Simulation summary

[harmonic transition-state theory on optB88-vdW//rev-vdW-DF2] the reaction O3* → O2* + O* on Rh(111) precovered with 9.9 CO per nm², 1.01 nm² cell (remark: the same calculation in rev-vdW-DF2 missed its lab check on clean surfaces' barriers; it may split as it lands): log10 of the forward rate constant in s⁻¹ at 200 °C = 13.0, log10 of the forward rate constant in s⁻¹ at 300 °C = 13.1, log10 of the forward rate constant in s⁻¹ at 400 °C = 13.1